Calculations on rhombohedral BKS₂ [R-3c] with hybrid DFT (HSE06) yield an E_f of -0.9 eV atom⁻¹. Calculations on Al2S2Se [C2/m] with vdW-DF-cx (remark: doubtful: it includes the strain energy of another functional's geometry) yield an E_f of -1.1 eV atom⁻¹.